Calculated properties

CaO3 (Aea2), (100) surface, 11.3 Å film by PBEsol+D3(BJ) → ionization potential (IP) 4.57 eV
Ga4ZnCu3Ca2 (P-4m2), neutral Zn_{Ga} center (site 1 of 3), 30-atom supercell by DFT (r2SCAN) → mean outward relaxation of the nearest neighbours around the defect 0.005 angstrom, maximum host-atom displacement 0.112 angstrom